Simulation summary

Fe4Al3 (I4/mmm)
functional: r²SCAN
electronic density of states near the Fermi level (within about 0.2 eV): 0.454 states/eV per atom
spin polarisation in the vicinity of the Fermi level: -22.05 %
largest atomic spin magnetic moment: 2.653 μB

Pt₃TeS₂Se₃ (Cm)
functional: r²SCAN+rVV10
electronic density of states near the Fermi level (within about 0.2 eV): 0.085 states/eV per atom